Calculated properties

We ran r²SCAN on AsVZr in I4/mmm, no. 139 (species: As) and found that its energy required to release solid arsenic is 2.72 eV per As atom and its weight loss as arsenic in the first decomposition step is 14.8 %.